Computed values

formula, space group, case, method, remark, result
tetragonal Hf₄TaN₄, I4/m, (100)-oriented surface, LDA, -, vacuum work function 3.4 eV
monoclinic TaPt₃, P2₁/m, (100)-oriented surface, "BEEF-vdW, on RPBE's structures", -, BEEF-vdW oxygen adsorption energy E_ads -0.79 eV
tetragonal BeCdGe₂P₄, I-4, (100)-oriented surface, r²SCAN, -, depth of the conduction band minimum below the vacuum level in semilocal DFT 4.05 eV; IE (semilocal DFT) 5.30 eV
cubic Fe₃Si, Fm-3m, (110)-oriented surface, r²SCAN, -, energy of oxygen adsorption with the regularized-restored SCAN (r²SCAN) functional -0.98 eV
tetragonal Zr₃Tc₂Tl, P4/mmm, -, r²SCAN, -, incompressibility 139 GPa
Ba3PtGa2, C2/c, -, r²SCAN, -, D_calc 6.21 g/cm3; E_hull (compound itself excluded from the hull) 29 meV/atom; E_coh 3.54 eV per atom; Fermi-level density of states 0.44 per eV per atom
tetragonal V₂Ru, I4/mmm, (213)-oriented surface, r²SCAN, -, γ_surf 3.2 J m-2
cubic Mg₂Ge₃O₈, P4₃32, -, HSE, -, calculated bandgap energy 5.4 eV
trigonal V₆C₅, P3₁12, -, "a learned potential, on slabs that it relaxed and DFT didn't", -, "mean surface energy γ of the equilibrium morphology (slabs relaxed by ML force field, not by DFT) 2.36 J m-2; Wulff area fraction of the main facet family from slabs relaxed with a machine-learning potential but not with DFT 98 %; equilibrium crystal shape (ECS) flatness (slabs relaxed by ML potential, not DFT) 1.008; Wulff shape elongation (MLIP-relaxed slabs, no DFT relaxation) 1; equilibrium morphology sphericity (slabs optimised by ML potential, not by DFT) 0.81"
anti-Ruddlesden–Popper Ca₄Bi₂O, -, Bi monovacancy (V_Bi), a hydrogen-like model (on r2SCAN+rVV10's band mass), a hydrogen-like estimate, donor ionisation energy EC − ED calculated with DD-RSH-CAM 0.01 eV
orthorhombic CdInAlO₄, Cmcm, "gap: HSE06, wavelength: 589, thickness: 500", "an independent-particle absorption spectrum (r2SCAN, shifted to HSE06's gap)", -, calculated offset of the absorption edge above Eg 0.52 eV; n at 589 nm 1.94; refractive-index anisotropy at 589 nm 0.049
Zr6Ni7Al16, Fm-3m, "(211) surface, no spin", r²SCAN, -, γ_surf 2.0 J m-2
orthorhombic NdGaTe₂, Cmcm, -, r2SCAN+rVV10, -, formation energy -1.2 eV per atom
cubic Ca₃FeAlSi₃O₁₂, Ia-3, -, r2SCAN+U, -, magnetization M 0.0 μB per atom
tetragonal CaNiSi, P4/nmm, -, r²SCAN, -, formation energy -0.6 eV per atom
hexagonal BaPt₃Cu₂, P6/mmm, -, LDA, -, formation energy -0.5 eV per atom